Sc2O2S (P63/mmc), O vacancy by the study of a defect in DD-RSH-CAM (on r²SCAN's structures) → DD-RSH-CAM donor ionisation energy E$_{CBM}$ − E$_D$ of the anion vacancy 1.27 eV, distance of the deepest charge transition level from the closer band edge, calculated with DD-RSH-CAM 1.86 eV